ωB97X-D3(BJ) predicts that the gas-phase oxidative addition Ru(CH3)Cp(CO) + SiH2Cl2 → Ru(SiH2Cl)(CH3)CpCl(CO) has a q_Hirshfeld(Ru) in the first reactant of 0.32 e, a reacting Si-Cl bond distance in reactant 2 of 2.04 Å, a Mayer bond order (MBO) of the reactive Si–Cl bond in the second reactant of 1.18 and a q(Si) (Hirshfeld, second reactant) of 0.35 e.
optB88-vdW//rev-vdW-DF2 gives an adlayer of EtCp on Si-terminated CoSi2(111) (in-plane cell area 1.12 nm²) (remark: not checked against measurements; a forced packing, past saturation) a mean reaction energy per adsorbate for forming the adlayer from CH₄(g) and H₂(g), at 5.4 nm⁻² of 7.28 eV.